- L12 Ru₃Nb, Sc atom occupying a Nb lattice site, 1 out of 8: r²SCAN (remark: doubtful) substitution energy E_sub 0.42 eV
- KTe₃O₆F [R3̄, No. 148], neutral K-site vacancy, 44-site supercell, all Δμ = 0 relative to the elemental phases: SevenNet-l3i5 (machine-learned potential) formation energy 3.60 eV